Calculated properties

Q: What does r2SCAN+rVV10 give for the reaction N-H* + B(OMe)3 → N-B(OMe)2* + MeOH (first ligand exchange) on β-Si3N4(0001) with 6.0 NH2 and 6.0 NH per nm² (1.50 nm² cell)?
A: The new B-N bond length in the product is 1.42 Å.